Relaxed structures from a DFT study of interstitial O near the interface of Hf0.5Zr0.5O2/SiO2 on Si(001)

They can include metastable forms and reference structures, such as a clean host or a free molecule. Learned potentials proposed many of the starting structures, and made any amorphous part.

A periodic cell (H4Hf17O131Si122Zr16, charge -2), relaxed in r2SCAN:
290
Lattice="10.8885 0 0 0 10.8885 0 1.0861 -0.355 38.0228" pbc="T T T"
O 2.863 2.742 0.2
Si 4.041 3.871 0.29
O 8.318 8.123 0.263
Si 9.469 9.272 0.284
Si 1.601 1.738 0.432
Si 2.016 7.051 0.373
Si 4.117 9.399 0.432
Si 7.207 6.968 0.517
Si 7.517 1.803 0.566
Si 9.194 3.585 0.613
Si 2.84 0.062 1.63
Si 0.256 8.15 1.551
Si 8.494 0.033 1.726
Si 5.687 2.796 1.658
Si 3.039 5.475 1.732
Si 8.322 5.386 1.817
Si 5.641 8.202 1.76
Si 0.108 2.771 1.869
Si 4.285 1.392 2.985
Si 9.798 6.803 3.01
Si 1.54 9.537 3.008
Si 1.57 4.169 3.08
Si 4.347 6.815 3.144
Si 7.043 9.585 3.057
Si 9.789 1.306 3.209
Si 6.935 4.11 3.174
Si 5.638 0.039 4.395
Si 2.938 2.75 4.385
Si 2.919 8.201 4.401
Si 8.414 8.177 4.378
Si 0.266 -0.043 4.502
Si 8.356 2.716 4.458
Si 0.225 5.499 4.454
Si 5.653 5.478 4.545
Si 1.615 1.384 5.797
Si 6.988 1.373 5.798
Si 4.258 4.093 5.814
Si 9.741 4.103 5.789
Si 7.066 6.849 5.815
Si 1.575 6.857 5.797
Si 9.743 9.509 5.807
Si 4.293 9.556 5.776
Si 8.37 0.008 7.127
Si 0.222 2.739 7.144
Si 2.918 5.484 7.149
Si 5.67 8.204 7.149
Si 2.958 0.031 7.172
Si 5.642 2.742 7.152
Si 8.4 5.463 7.176
Si 0.212 8.171 7.177
Si 4.32 1.393 8.538
Si 9.723 1.374 8.49
Si 1.567 4.128 8.505
Si 7.004 4.096 8.51
Si 4.302 6.823 8.506
Si 1.576 9.543 8.512
Si 7.035 9.56 8.518
Si 9.75 6.821 8.552
Si 11.063 -0.007 9.845
Si 5.7 0.039 9.883
Si 8.352 2.721 9.865
Si 2.96 2.799 9.851
Si 5.656 5.46 9.877
Si 11.102 5.455 9.901
Si 2.957 8.195 9.87
Si 8.373 8.191 9.892
Si 1.566 1.396 11.089
Si 9.684 4.099 11.213
Si 1.591 6.836 11.231
Si 6.996 6.832 11.24
Si 4.36 9.551 11.214
Si 7.032 1.374 11.304
Si 4.323 4.119 11.288
Si 9.71 9.552 11.284
Si 2.975 0.105 12.417
Si 11.059 2.667 12.448
Si 2.971 5.531 12.618
Si 8.343 5.48 12.597
Si 5.686 8.197 12.65
Si 11.116 8.189 12.594
Si 8.332 -0.025 12.715
Si 5.682 2.745 12.677
Si 1.529 4.058 13.713
Si 1.676 9.626 13.755
Si 9.785 1.338 13.95
Si 4.283 1.328 13.953
Si 7.01 4.144 14.049
Si 9.74 6.836 13.953
Si 4.26 6.932 14.064
Si 7.005 9.496 14.178
Si 2.625 2.545 15.079
Si 10.95 5.202 15.09
Si 0.563 0.195 15.183
Si 8.722 2.988 15.205
Si 3.279 8.783 15.235
Si 5.095 10.414 15.264
Si 5.844 5.782 15.351
Si 8.251 7.865 15.492
O 1.568 1.412 15.6
O 9.852 4.098 15.663
O 7.067 6.78 15.762
H 0.869 5.827 16.157
O 3.042 3.391 16.39
O 8.146 2.226 16.516
O 11.209 10.248 16.565
H 5.373 -0.04 16.661
O 5.097 5.455 16.749
O 2.479 8.638 16.675
O 8.919 8.127 16.96
Si 1.294 9.364 17.558
O 6.49 3.636 17.897
O 10.026 5.929 17.936
Si 7.847 2.76 18.031
Si 2.579 3.41 17.956
O 1.061 4.017 18.056
Si 5.305 4.707 18.175
Si 9.786 7.512 18.22
O 11.23 8.247 18.219
O 2.644 1.903 18.486
O 9.234 3.492 18.474
O 3.821 4.216 18.635
Si 10.496 4.531 18.651
O 2.002 10.276 18.668
O 7.42 1.531 18.944
O 5.895 5.653 19.331
Si 2.101 0.78 19.515
O 9.009 7.728 19.629
O 0.595 1.253 19.892
O 6.662 10.076 19.89
Si 7.548 0.519 20.2
O 10.711 4.803 20.203
O 9.152 0.239 20.312
O 3.026 0.655 20.805
Si 6.339 5.271 20.86
Si 10.376 1.005 21.029
O 7.797 4.608 21.014
O 4.1 8.217 21.071
Si 9.213 8.009 21.242
Hf 5.929 8.881 21.275
O 5.297 4.168 21.462
O 3.281 5.763 21.513
O 10.444 8.92 21.527
O 7.111 1.163 21.595
O 6.305 6.715 21.606
O 9.991 2.406 21.81
Zr 9.666 4.461 21.82
O 7.865 8.597 22.007
O 2.836 3.193 22.145
O 9.339 6.603 22.097
Si 3.205 7.292 22.066
O 1.68 7.716 22.109
Si 3.871 4.417 22.167
O 10.96 0.257 22.336
O 5.314 10.228 22.63
Hf 3.2 1.016 22.764
O 11.26 4.771 23.099
Zr 0.803 9.195 23.105
O 2.629 10.022 23.18
Zr 7.592 6.729 23.402
Hf 6.62 0.936 23.511
O 4.902 1.987 23.505
O 3.82 7.345 23.613
O 1.594 1.809 23.68
O 3.803 4.68 23.824
Hf 10.441 1.541 23.941
O 8.819 4.862 23.92
O 6.43 5.1 23.857
O 8.409 2.034 23.986
Hf 1.848 3.823 24.103
O 6.06 7.723 24.348
Zr 4.641 9.304 24.463
O 11.438 7.803 24.643
Zr 10.42 5.982 24.708
O 6.638 10.247 24.74
O 10.714 -0.208 24.803
O 8.808 7.413 24.848
Hf 4.995 6.011 24.98
O 3.775 0.396 25.063
Zr 7.445 3.655 25.062
O 10.986 3.08 25.242
O 1.419 5.467 25.376
O 6.517 1.77 25.521
O 3.011 8.813 25.603
Zr 4.486 2.266 25.73
O 2.646 3.096 25.88
O 5.514 4.116 25.991
Hf 1.899 7.271 26.181
O 6.76 6.278 26.395
O 3.698 6.264 26.533
O 8.728 9.689 26.508
O 5.019 9.602 26.632
O 9.983 6.024 26.676
Zr 6.824 10.516 26.754
Hf 10.539 10.476 26.826
O 1.525 0.802 26.947
Hf 8.411 7.554 26.873
Zr 3.073 10.38 26.935
O 7.982 3.743 26.951
O 9.954 1.498 27.089
Hf 0.937 2.722 27.134
O 1.133 9.085 27.087
O 4.511 1.222 27.459
O 6.987 8.711 27.867
Zr 6.518 4.98 27.951
O 7.235 1.119 28.163
O 1.717 6.753 28.193
O 10.391 3.875 28.274
O 9.931 7.87 28.261
Hf 8.844 2.486 28.415
O 2.242 3.749 28.38
Zr 3.369 5.473 28.543
O 4.877 3.805 28.59
O 8.121 6.049 28.633
Hf 10.058 5.826 28.858
O 5.191 6.489 28.878
O 2.753 9.66 28.978
O 10.548 10.355 28.981
Zr 11.649 8.534 29.133
Zr 5.555 1.91 29.168
Hf 5.822 8.37 29.432
O 0.907 1.863 29.495
O 7.266 3.431 29.456
O 5.379 10.465 29.639
O 3.742 1.506 30.05
O 9.204 1.872 30.346
Hf 2.353 2.96 30.268
O 11.058 6.926 30.333
O 2.889 5.136 30.444
O 7.321 8.086 30.573
Hf 3.609 10.353 30.582
Zr 10.851 0.508 30.684
O 9.547 4.651 30.855
O 4.46 8.509 31.034
O 11.749 9.385 31.05
O 5.831 2.531 31.333
Zr 7.885 3.243 31.446
O 1.961 0.862 31.728
O 1.058 3.711 31.738
Si 10.576 4.503 32.075
Si 7.678 8.414 32.096
O 3.493 3.394 32.166
O 7.092 4.977 32.188
Hf 11.136 7.859 32.255
O 9.858 0.149 32.439
O 2.389 7.238 32.372
O 9.148 7.897 32.407
O 7.431 9.985 32.393
Zr 2.508 5.202 32.536
Si 4.827 2.62 32.6
O 7.771 1.745 32.77
O 11.205 5.808 32.785
O 3.239 9.856 32.826
Si 8.369 0.275 33.025
O 6.493 7.632 32.987
Hf 4.075 7.979 33.029
Si 2.766 0.489 33.094
O 4.269 1.159 33.06
O 4.734 5.959 33.059
O 9.796 3.575 33.199
Si 6.378 5.958 33.217
O 5.427 3.352 33.95
O 11.221 8.721 34.073
O 1.947 0.783 34.434
O 2.437 5.219 34.53
O 7.194 5.814 34.641
O 8.202 0.066 34.657
Si 9.996 3.434 34.835
O 3.43 7.645 34.935
O 11.516 2.885 35.219
O 8.812 2.501 35.397
O 9.645 4.897 35.428
O 9.277 7.455 35.399
Si 1.965 1.959 35.544
O 3.485 2.569 35.48
Si 5.107 2.834 35.462
Si 2.463 6.48 35.531
Si 10.775 8.134 35.48
Si 8.496 6.048 35.583
Si 7.798 1.257 35.656
O 6.193 1.614 35.658
O 11.848 6.997 35.903
O 5.433 3.84 36.723
O 10.803 9.236 36.724
O 1.877 1.268 37.024
O 2.906 5.896 37.005
O 7.873 5.993 37.098
O 8.139 0.783 37.169
H 5.856 9.616 37.249
H 10.79 3.676 37.327
O 4.115 7.913 37.998

A periodic cell (H4Hf17O131Si122Zr16), relaxed in r2SCAN:
290
Lattice="10.8885 0 0 0 10.8885 0 1.0861 -0.355 38.0228" pbc="T T T"
O 2.853 2.739 0.152
O 8.314 8.116 0.211
Si 4.029 3.868 0.295
Si 9.453 9.276 0.272
Si 1.589 1.745 0.428
Si 1.994 7.051 0.396
Si 4.098 9.386 0.419
Si 7.196 6.976 0.516
Si 7.507 1.807 0.566
Si 9.182 3.587 0.609
Si 2.825 0.057 1.613
Si 0.238 8.159 1.552
Si 8.479 0.031 1.718
Si 5.674 2.791 1.655
Si 3.027 5.47 1.735
Si 8.31 5.39 1.808
Si 5.629 8.205 1.754
Si 0.099 2.775 1.864
Si 4.272 1.384 2.976
Si 9.785 6.802 3.006
Si 1.53 9.54 3.005
Si 1.56 4.165 3.082
Si 4.343 6.812 3.139
Si 7.033 9.583 3.053
Si 9.782 1.302 3.2
Si 6.928 4.108 3.166
Si 5.629 0.036 4.389
Si 2.931 2.744 4.381
Si 8.35 2.712 4.448
Si 0.216 5.499 4.45
Si 2.913 8.198 4.394
Si 8.404 8.175 4.374
Si 5.648 5.474 4.541
Si 0.258 10.845 4.499
Si 1.61 1.379 5.794
Si 6.983 1.369 5.79
Si 4.253 4.087 5.807
Si 9.736 4.098 5.782
Si 7.061 6.844 5.811
Si 1.571 6.853 5.791
Si 9.737 9.505 5.801
Si 4.287 9.55 5.77
Si 8.365 0.003 7.12
Si 0.218 2.736 7.138
Si 5.64 2.737 7.145
Si 2.914 5.478 7.141
Si 5.665 8.198 7.144
Si 2.955 0.025 7.167
Si 8.397 5.457 7.17
Si 0.208 8.167 7.171
Si 4.319 1.386 8.531
Si 9.722 1.367 8.482
Si 1.567 4.121 8.499
Si 7.004 4.089 8.505
Si 4.3 6.814 8.498
Si 9.749 6.814 8.545
Si 1.575 9.535 8.506
Si 7.033 9.553 8.512
Si 11.062 -0.014 9.837
Si 2.961 2.791 9.845
Si 5.7 0.032 9.877
Si 8.354 2.713 9.858
Si 11.104 5.449 9.894
Si 5.655 5.453 9.869
Si 2.957 8.186 9.863
Si 8.374 8.184 9.886
Si 1.569 1.385 11.082
Si 9.691 4.088 11.204
Si 1.592 6.827 11.226
Si 6.997 6.821 11.232
Si 4.361 9.54 11.204
Si 7.036 1.365 11.295
Si 4.325 4.111 11.281
Si 9.713 9.543 11.277
Si 2.974 0.089 12.409
Si 11.069 2.66 12.443
Si 2.974 5.521 12.613
Si 8.348 5.466 12.585
Si 5.689 8.189 12.639
Si 11.118 8.18 12.589
Si 8.339 -0.032 12.707
Si 5.688 2.735 12.667
Si 1.54 4.045 13.718
Si 1.679 9.612 13.759
Si 4.291 1.313 13.936
Si 9.797 1.328 13.942
Si 9.742 6.819 13.941
Si 7.024 4.125 14.041
Si 4.266 6.923 14.054
Si 7.012 9.488 14.166
Si 2.639 2.521 15.068
Si 10.952 5.189 15.081
Si 0.573 0.19 15.181
Si 8.742 2.974 15.2
Si 3.293 8.775 15.229
Si 5.861 5.772 15.321
Si 5.104 10.405 15.252
Si 8.251 7.852 15.469
O 1.581 1.4 15.622
O 9.859 4.09 15.692
O 7.07 6.771 15.782
H 0.86 5.821 16.155
O 3.086 3.336 16.402
O 8.189 2.198 16.53
O 11.221 10.256 16.584
H 5.375 -0.048 16.653
O 5.112 5.418 16.725
O 2.506 8.647 16.696
O 8.927 8.115 16.953
Si 1.306 9.361 17.548
Si 2.606 3.384 17.947
O 6.493 3.577 17.903
Si 7.872 2.736 18.023
O 1.08 3.979 18.049
O 10.04 5.923 17.97
Si 5.317 4.663 18.129
Si 9.803 7.513 18.191
O 11.244 8.246 18.232
O 9.241 3.486 18.514
O 2.687 1.898 18.553
O 3.835 4.211 18.642
Si 10.522 4.509 18.623
O 1.998 10.254 18.707
O 7.458 1.529 18.987
O 5.936 5.602 19.297
Si 2.095 0.764 19.524
O 9.025 7.745 19.624
O 0.592 1.269 19.898
O 6.67 10.095 19.981
O 10.775 4.773 20.191
Si 7.554 0.557 20.26
O 9.15 0.247 20.416
Si 6.402 5.229 20.802
O 2.974 0.608 20.866
Si 10.403 1.023 21.051
O 7.858 4.591 21.06
Si 9.242 8.014 21.215
Hf 6.027 8.835 21.331
O 5.342 4.172 21.464
O 6.391 6.699 21.508
O 10.438 8.961 21.544
O 7.126 1.217 21.661
O 3.315 5.761 21.695
Zr 9.759 4.469 21.798
O 10.043 2.412 21.878
O 4.178 8.252 21.918
O 7.903 8.607 22.034
O 9.385 6.613 22.081
O 2.912 3.152 22.184
Si 3.951 4.373 22.23
O 1.59 7.675 22.193
O 11.04 0.284 22.349
Si 3.064 7.182 22.409
O 5.4 10.324 22.578
Hf 3.216 1.053 22.774
O 11.351 4.779 23.132
Zr 0.729 9.239 23.134
Zr 7.623 6.642 23.334
O 2.619 9.996 23.288
Hf 6.621 0.871 23.552
O 4.949 1.974 23.603
O 1.646 1.809 23.737
O 3.897 4.593 23.891
O 8.904 4.854 23.93
O 6.505 5.033 23.876
Hf 10.48 1.549 23.959
O 8.452 1.966 24.03
O 3.393 7.189 24.073
O 5.92 7.631 24.073
Zr 4.463 9.215 24.149
Hf 1.899 3.817 24.187
Zr 10.497 6.011 24.708
O 11.508 7.844 24.708
O 8.798 7.433 24.782
O 10.709 10.65 24.783
O 6.313 10.159 24.87
Hf 5.07 5.958 25.034
O 3.787 0.338 25.122
Zr 7.564 3.616 25.061
O 11.032 3.072 25.279
O 1.446 5.471 25.452
O 6.619 1.674 25.589
Zr 4.566 2.242 25.78
O 2.724 3.027 25.942
O 5.636 4.058 25.99
O 3.631 8.783 26.008
Hf 2.151 7.316 26.074
O 6.732 6.36 26.397
O 8.675 9.744 26.47
O 9.882 5.988 26.622
O 3.796 6.072 26.57
Zr 6.865 -0.218 26.761
Hf 8.446 7.516 26.786
Hf 10.551 10.439 26.832
O 1.5 0.786 26.932
O 8.029 3.764 26.96
O 1.283 9.125 26.959
Zr 3.072 10.481 26.98
O 9.953 1.47 27.112
Hf 0.942 2.718 27.195
O 4.7 0.973 27.427
O 5.647 8.984 27.38
Zr 6.526 4.955 27.957
O 7.012 8.851 27.981
O 1.867 6.836 28.099
O 10.003 7.913 28.109
O 7.282 1.142 28.231
O 10.415 3.913 28.264
O 2.249 3.749 28.389
Hf 8.886 2.509 28.46
O 4.911 3.705 28.515
Zr 3.378 5.451 28.557
O 8.112 6.121 28.59
Hf 10.033 5.851 28.838
O 5.217 6.427 28.934
O 10.612 10.331 28.936
O 2.829 9.686 28.97
Zr 0.856 8.526 29.068
Zr 5.598 1.883 29.279
O 0.897 1.869 29.446
O 7.296 3.47 29.472
Hf 5.644 8.36 29.525
O 5.389 10.533 29.822
O 3.702 1.532 29.973
O 11.094 6.95 30.228
Hf 2.324 2.978 30.296
O 9.242 1.885 30.353
O 2.873 5.119 30.448
O 7.25 8.111 30.525
Hf 3.57 10.411 30.644
Zr 10.866 0.495 30.673
O 9.55 4.691 30.809
O 0.93 9.387 30.989
O 4.375 8.505 31.057
O 5.821 2.548 31.336
Zr 7.899 3.279 31.492
O 1.954 0.888 31.711
O 1.03 3.707 31.752
Si 7.662 8.41 32.047
Si 10.56 4.533 32.053
O 3.479 3.397 32.16
O 7.058 4.99 32.173
Hf 11.139 7.892 32.238
O 9.148 7.889 32.278
O 9.859 0.115 32.39
O 2.377 7.246 32.387
O 7.438 9.977 32.369
Si 4.813 2.629 32.613
Zr 2.499 5.211 32.57
O 7.783 1.728 32.716
O 11.198 5.846 32.729
O 3.188 9.869 32.836
Si 8.374 0.26 33.01
O 4.252 1.146 33.001
O 6.488 7.636 32.957
Si 2.736 0.51 33.111
O 4.708 5.98 33.069
Hf 4.034 7.988 33.109
O 9.737 3.626 33.159
Si 6.357 5.972 33.221
O 5.42 3.351 33.945
O 11.17 8.73 34.036
O 1.903 0.814 34.423
O 2.404 5.226 34.534
O 8.207 0.078 34.631
O 7.163 5.818 34.631
Si 9.962 3.46 34.819
O 3.376 7.642 34.957
O 11.488 2.914 35.166
O 8.771 2.52 35.336
O 9.224 7.48 35.342
O 3.466 2.579 35.429
O 9.62 4.927 35.392
Si 1.936 1.993 35.545
Si 5.094 2.832 35.473
Si 10.721 8.153 35.464
Si 7.785 1.261 35.648
O 6.175 1.602 35.622
Si 8.463 6.068 35.584
Si 2.402 6.474 35.565
O 11.781 6.992 35.85
O 5.426 3.84 36.714
O 10.78 9.246 36.697
O 1.85 1.301 37.008
O 2.835 5.895 37.022
O 8.145 0.801 37.146
O 7.851 6.004 37.087
H 5.832 9.597 37.228
H 10.758 3.661 37.307
O 4.105 7.89 37.972

A periodic cell (H4Hf17O131Si122Zr16), relaxed in r2SCAN:
290
Lattice="10.8885 0 0 0 10.8885 0 1.0861 -0.355 38.0228" pbc="T T T"
O 2.853 2.739 0.152
O 8.313 8.116 0.211
Si 4.029 3.868 0.295
Si 9.452 9.277 0.272
Si 1.589 1.745 0.428
Si 1.994 7.051 0.395
Si 4.097 9.386 0.42
Si 7.196 6.976 0.516
Si 7.507 1.807 0.566
Si 9.181 3.587 0.609
Si 2.825 0.057 1.614
Si 0.237 8.159 1.552
Si 8.479 0.031 1.718
Si 5.674 2.791 1.656
Si 3.027 5.47 1.735
Si 8.31 5.39 1.808
Si 5.629 8.205 1.754
Si 0.099 2.775 1.864
Si 4.272 1.384 2.976
Si 9.785 6.802 3.006
Si 1.53 9.54 3.005
Si 1.56 4.165 3.082
Si 4.342 6.812 3.139
Si 7.033 9.583 3.053
Si 9.782 1.302 3.2
Si 6.928 4.108 3.167
Si 5.629 0.036 4.389
Si 2.931 2.744 4.381
Si 8.35 2.712 4.449
Si 0.216 5.499 4.45
Si 2.912 8.198 4.394
Si 8.404 8.175 4.375
Si 5.648 5.474 4.541
Si 0.258 10.845 4.499
Si 1.609 1.379 5.795
Si 6.982 1.369 5.79
Si 4.253 4.087 5.807
Si 9.736 4.098 5.782
Si 7.061 6.844 5.811
Si 1.571 6.853 5.791
Si 9.737 9.505 5.801
Si 4.287 9.55 5.77
Si 8.365 0.003 7.12
Si 0.218 2.736 7.138
Si 5.64 2.737 7.145
Si 2.914 5.478 7.141
Si 5.665 8.198 7.144
Si 2.955 0.025 7.167
Si 8.396 5.457 7.17
Si 0.208 8.167 7.171
Si 4.319 1.386 8.531
Si 9.722 1.367 8.482
Si 1.567 4.121 8.5
Si 7.004 4.089 8.505
Si 4.299 6.814 8.498
Si 9.749 6.814 8.545
Si 1.574 9.535 8.507
Si 7.032 9.553 8.512
Si 11.062 -0.014 9.837
Si 2.961 2.791 9.845
Si 5.7 0.032 9.877
Si 8.354 2.713 9.858
Si 11.104 5.449 9.894
Si 5.654 5.453 9.869
Si 2.956 8.185 9.863
Si 8.374 8.184 9.887
Si 1.569 1.385 11.082
Si 9.691 4.088 11.204
Si 1.592 6.827 11.227
Si 6.996 6.821 11.232
Si 4.36 9.54 11.204
Si 7.036 1.365 11.296
Si 4.325 4.111 11.281
Si 9.713 9.543 11.277
Si 2.974 0.089 12.41
Si 11.069 2.66 12.443
Si 2.973 5.521 12.613
Si 8.347 5.465 12.585
Si 5.689 8.189 12.639
Si 11.118 8.18 12.589
Si 8.338 -0.032 12.708
Si 5.687 2.735 12.667
Si 1.539 4.045 13.718
Si 1.678 9.612 13.76
Si 4.291 1.313 13.936
Si 9.797 1.328 13.942
Si 9.742 6.819 13.942
Si 7.024 4.125 14.042
Si 4.265 6.923 14.055
Si 7.012 9.488 14.166
Si 2.639 2.52 15.069
Si 10.951 5.188 15.081
Si 0.572 0.19 15.181
Si 8.741 2.974 15.201
Si 3.292 8.775 15.23
Si 5.861 5.772 15.321
Si 5.104 10.405 15.252
Si 8.251 7.851 15.469
O 1.58 1.4 15.622
O 9.859 4.09 15.693
O 7.07 6.77 15.782
H 0.86 5.821 16.156
O 3.086 3.336 16.402
O 8.189 2.198 16.53
O 11.221 10.255 16.585
H 5.375 -0.048 16.653
O 5.112 5.417 16.725
O 2.506 8.647 16.696
O 8.927 8.114 16.953
Si 1.306 9.361 17.549
Si 2.606 3.384 17.947
O 6.493 3.577 17.902
Si 7.872 2.736 18.023
O 1.081 3.978 18.05
O 10.04 5.922 17.97
Si 5.317 4.663 18.13
Si 9.802 7.513 18.191
O 11.244 8.245 18.232
O 9.241 3.485 18.514
O 2.687 1.897 18.553
O 3.835 4.211 18.642
Si 10.522 4.508 18.624
O 1.998 10.254 18.708
O 7.458 1.529 18.988
O 5.936 5.601 19.297
Si 2.095 0.764 19.524
O 9.025 7.745 19.624
O 0.593 1.269 19.898
O 6.671 10.094 19.981
O 10.775 4.772 20.191
Si 7.554 0.556 20.26
O 9.15 0.246 20.416
Si 6.403 5.228 20.803
O 2.974 0.608 20.866
Si 10.403 1.023 21.051
O 7.859 4.591 21.06
Si 9.243 8.013 21.215
Hf 6.027 8.835 21.331
O 5.342 4.172 21.464
O 6.391 6.698 21.508
O 10.439 8.961 21.544
O 7.126 1.217 21.661
O 3.315 5.761 21.695
Zr 9.759 4.469 21.799
O 10.043 2.412 21.879
O 4.178 8.251 21.917
O 7.904 8.607 22.035
O 9.385 6.612 22.081
O 2.912 3.152 22.184
Si 3.951 4.372 22.231
O 1.591 7.675 22.193
O 11.04 0.283 22.349
Si 3.065 7.182 22.409
O 5.401 10.324 22.578
Hf 3.217 1.053 22.774
O 11.351 4.779 23.132
Zr 0.729 9.239 23.134
Zr 7.623 6.642 23.334
O 2.619 9.996 23.288
Hf 6.621 0.87 23.553
O 4.949 1.974 23.603
O 1.646 1.808 23.737
O 3.897 4.593 23.892
O 8.904 4.854 23.93
O 6.505 5.033 23.876
Hf 10.481 1.549 23.959
O 8.452 1.965 24.03
O 3.393 7.189 24.073
O 5.92 7.631 24.073
Zr 4.463 9.215 24.15
Hf 1.899 3.817 24.187
Zr 10.497 6.01 24.708
O 11.509 7.843 24.708
O 8.798 7.433 24.782
O 10.709 10.649 24.783
O 6.313 10.158 24.87
Hf 5.07 5.958 25.034
O 3.787 0.338 25.122
Zr 7.564 3.615 25.06
O 11.032 3.072 25.278
O 1.447 5.471 25.452
O 6.62 1.673 25.59
Zr 4.566 2.242 25.78
O 2.724 3.027 25.942
O 5.636 4.058 25.99
O 3.631 8.784 26.008
Hf 2.151 7.316 26.075
O 6.732 6.359 26.397
O 8.675 9.745 26.47
O 9.882 5.988 26.622
O 3.797 6.072 26.57
Zr 6.865 -0.218 26.761
Hf 8.446 7.516 26.786
Hf 10.55 10.439 26.832
O 1.499 0.786 26.932
O 8.029 3.764 26.96
O 1.283 9.125 26.959
Zr 3.071 10.482 26.979
O 9.952 1.47 27.112
Hf 0.942 2.718 27.194
O 4.7 0.972 27.427
O 5.647 8.982 27.38
Zr 6.526 4.954 27.957
O 7.013 8.85 27.982
O 1.866 6.835 28.099
O 10.003 7.913 28.109
O 7.282 1.142 28.231
O 10.415 3.912 28.264
O 2.249 3.749 28.389
Hf 8.886 2.509 28.46
O 4.911 3.705 28.514
Zr 3.377 5.451 28.557
O 8.112 6.121 28.59
Hf 10.032 5.851 28.838
O 5.217 6.426 28.934
O 10.612 10.331 28.936
O 2.828 9.686 28.97
Zr 0.856 8.526 29.068
Zr 5.598 1.883 29.279
O 0.898 1.869 29.446
O 7.296 3.469 29.471
Hf 5.644 8.359 29.525
O 5.389 10.532 29.822
O 3.702 1.532 29.973
O 11.093 6.95 30.228
Hf 2.324 2.978 30.295
O 9.242 1.885 30.353
O 2.873 5.119 30.448
O 7.25 8.111 30.525
Hf 3.57 10.411 30.643
Zr 10.866 0.495 30.672
O 9.55 4.69 30.809
O 0.93 9.387 30.989
O 4.375 8.505 31.056
O 5.821 2.548 31.336
Zr 7.899 3.279 31.492
O 1.954 0.888 31.711
O 1.03 3.707 31.751
Si 7.662 8.411 32.047
Si 10.559 4.533 32.052
O 3.479 3.396 32.16
O 7.058 4.99 32.173
Hf 11.139 7.892 32.238
O 9.148 7.889 32.278
O 9.859 0.115 32.39
O 2.377 7.246 32.386
O 7.438 9.977 32.369
Si 4.812 2.629 32.612
Zr 2.499 5.21 32.57
O 7.783 1.728 32.716
O 11.198 5.846 32.728
O 3.189 9.869 32.836
Si 8.374 0.26 33.009
O 4.252 1.146 33.001
O 6.488 7.636 32.957
Si 2.736 0.51 33.111
O 4.709 5.98 33.069
Hf 4.034 7.988 33.108
O 9.738 3.626 33.159
Si 6.357 5.972 33.221
O 5.42 3.351 33.945
O 11.17 8.73 34.036
O 1.903 0.814 34.423
O 2.403 5.226 34.534
O 8.207 0.078 34.631
O 7.164 5.818 34.631
Si 9.962 3.46 34.818
O 3.376 7.642 34.957
O 11.488 2.914 35.166
O 8.771 2.52 35.336
O 9.224 7.48 35.343
O 3.466 2.579 35.429
O 9.62 4.927 35.392
Si 1.936 1.993 35.545
Si 5.094 2.832 35.473
Si 10.721 8.153 35.464
Si 7.785 1.261 35.648
O 6.175 1.602 35.621
Si 8.463 6.068 35.584
Si 2.402 6.474 35.565
O 11.781 6.992 35.85
O 5.426 3.84 36.714
O 10.78 9.246 36.697
O 1.85 1.301 37.008
O 2.835 5.895 37.021
O 8.144 0.801 37.146
O 7.851 6.004 37.087
H 5.831 9.597 37.228
H 10.758 3.661 37.307
O 4.104 7.89 37.972
